With r2SCAN + T-matrix and Boltzmann transport, we obtain for magnesium replacing zinc in ZnInGaO₄ in R3m, rhombohedral (ordered model, neutral, 1e20 defects/cm³, 300 K, relaxation-time approximation) (remark: this method missed its lab check; the real, disordered material conducts heat much less well) a phonon mean free path (below which 50% of the heat is carried) of 180 nm.